Within PBE0-D3(BJ)//ωB97X-D3(BJ), the gas-phase dissociative ionization e⁻ + InCl3(NH3) → InCl2(NH3)⁺ + Cl + 2 e⁻ (remark: not checked against measurements) is found to have a thermochemical threshold energy at 0 K of 10.93 eV.
Within r2SCAN-D4//ωB97X-D3(BJ), the gas-phase ion-pair formation e⁻ + ZnMe(OCH2CF3) → ZnMe⁺ + OCH2CF3⁻ + e⁻ (remark: not checked against measurements) is found to have a thermochemical threshold energy at 0 K of 8.90 eV.